{"formula": "cubic zirconium nitride", "sg": "Fm3̄m", "case": "γ-line for a rigid shift of 1/2[11̄0] on the (110) plane, 2% in-plane biaxial compression", "xc": "r2SCAN", "modulus of the Burgers vector for this slip [Å]": 3.178}
{"formula": "cubic cobalt aluminide", "sg": "Pm3̄m", "case": "slip along [001] on the (110) plane", "xc": "r2SCAN", "modulus of the Burgers vector for this slip [Å]": 2.823}
{"formula": "InN", "sg": "P63mc", "case": "slip by 1/3[-12-10] on (10-10), between atomic planes 2.05 Å apart, with 2×10²⁰ free electrons per cm³", "xc": "r2SCAN", "modulus of the Burgers vector for this slip [Å]": 3.548}
{"formula": "hexagonal aluminum nitride", "sg": "P6₃mc", "case": "γ-line for a rigid shift of 1/3[11̄00] on the (0001) plane, slip between the narrowly spaced planes (glide set), biaxial in-plane strain of −2%", "xc": "r2SCAN", "modulus of the Burgers vector for this slip [Å]": 1.758}
{"formula": "CuBe", "sg": "Pm-3m", "case": "slip by 1/2[1-11] on (110)", "xc": "r2SCAN", "modulus of the Burgers vector for this slip [Å]": 2.315}
{"formula": "cubic aluminum antimonide", "sg": "F4̄3m", "case": "γ-line for a rigid shift of 1/2[110] on the (001) plane, interplanar spacing 1.54 Å at the slip plane", "xc": "r2SCAN", "modulus of the Burgers vector for this slip [Å]": 4.368}
{"formula": "cubic indium antimonide", "sg": "F4̄3m", "case": "γ-line for a rigid shift of 1/2[11̄0] on the (111) plane, shuffle set", "xc": "r2SCAN", "modulus of the Burgers vector for this slip [Å]": 4.635}
{"formula": "orthorhombic nickel monosilicide", "sg": "Pnma", "case": "slip along [100] on the (010) plane, spacing of the two atomic layers either side of the cut: 1.67 Å, lattice constants in the order b < a < c", "xc": "r2SCAN", "modulus of the Burgers vector for this slip [Å]": 5.111}
{"formula": "ZnTe", "sg": "F-43m", "case": "slip by 1/2[1-10] on (111), in the glide set", "xc": "r2SCAN", "modulus of the Burgers vector for this slip [Å]": 4.324}
{"formula": "cubic nickel monoaluminide", "sg": "Pm3̄m", "case": "γ-line for a rigid shift of 1/2[111̄] on the (112) plane", "xc": "r2SCAN", "modulus of the Burgers vector for this slip [Å]": 2.480}
{"formula": "cubic boron nitride", "sg": "F4̄3m", "case": "γ-line for a rigid shift of 1/2[11̄0] on the (111) plane, shuffle-type slip, 2×10²⁰ h⁺/cm³ of free carriers", "xc": "r2SCAN", "modulus of the Burgers vector for this slip [Å]": 2.552}
{"formula": "cubic nickel disilicide", "sg": "Fm3̄m", "case": "slip along [100] on the (001) plane, interlayer gap 1.31 Å at the cut, equibiaxial tensile strain of 2% within the slip plane", "xc": "r2SCAN", "modulus of the Burgers vector for this slip [Å]": 5.494}
{"formula": "GaP", "sg": "P63mc", "case": "slip by 1/3[-12-10] on (10-10), between atomic planes 2.22 Å apart", "xc": "r2SCAN", "modulus of the Burgers vector for this slip [Å]": 3.842}
{"formula": "hexagonal zinc sulfide", "sg": "P6₃mc", "case": "γ-line for a rigid shift of 1/3[1̄21̄0] on the (101̄0) plane, cut through the narrow interlayer gap, 1.10 Å wide", "xc": "r2SCAN", "modulus of the Burgers vector for this slip [Å]": 3.807}
{"formula": "cubic gallium antimonide", "sg": "F4̄3m", "case": "γ-line for a rigid shift of 1/2[11̄0] on the (111) plane, shuffle-type slip, 2×10²⁰ h⁺/cm³ of free carriers", "xc": "r2SCAN", "modulus of the Burgers vector for this slip [Å]": 4.336}
{"formula": "orthorhombic zirconium disilicide", "sg": "Cmcm", "case": "slip along [100] on the (010) plane, 1.54 Å gap between the atomic planes sheared past each other, b as the long axis and c as the short axis", "xc": "r2SCAN", "modulus of the Burgers vector for this slip [Å]": 3.688}
{"formula": "hexagonal zinc oxide", "sg": "P6₃mc", "case": "γ-line for a rigid shift of 1/3[1̄21̄0] on the (101̄0) plane, interplanar spacing 1.87 Å at the slip plane", "xc": "r2SCAN", "modulus of the Burgers vector for this slip [Å]": 3.236}
{"formula": "cubic copper", "sg": "Fm3̄m", "case": "γ-line for a rigid shift of 1/6[112̄] on the (111) plane, 3% tensile strain normal to the plane, including the work done against the constant normal stress", "xc": "r2SCAN", "modulus of the Burgers vector for this slip [Å]": 1.460}
{"formula": "hexagonal tungsten carbide", "sg": "P6̄m2", "case": "γ-line for a rigid shift of 1/3[21̄1̄0] on the (011̄1) plane", "xc": "r2SCAN", "modulus of the Burgers vector for this slip [Å]": 2.913}
{"formula": "cubic cadmium telluride", "sg": "F4̄3m", "case": "γ-line for a rigid shift of 1/6[112̄] on the (111) plane, glide set, n-type, free carriers 10×10²⁰ /cm³", "xc": "r2SCAN", "modulus of the Burgers vector for this slip [Å]": 2.677}
{"formula": "hexagonal beryllium", "sg": "P6₃/mmc", "case": "γ-line for a rigid shift of 1/3[1̄21̄0] on the (101̄0) plane", "xc": "r2SCAN", "modulus of the Burgers vector for this slip [Å]": 2.262}
{"formula": "cubic aluminum", "sg": "Fm3̄m", "case": "γ-line for a rigid shift of 1/6[112̄] on the (111) plane, 3% tensile strain normal to the plane, including the work done against the constant normal stress", "xc": "r2SCAN", "modulus of the Burgers vector for this slip [Å]": 1.631}
{"formula": "Pt", "sg": "Fm-3m", "case": "slip by 1/6[11-2] on (111), under 2% compressive biaxial strain in the plane", "xc": "r2SCAN", "modulus of the Burgers vector for this slip [Å]": 1.577}
{"formula": "hexagonal titanium diboride", "sg": "P6/mmm", "case": "γ-line for a rigid shift of 1/3[112̄0] on the (0001) plane, interplanar spacing 1.61 Å at the slip plane", "xc": "r2SCAN", "modulus of the Burgers vector for this slip [Å]": 3.025}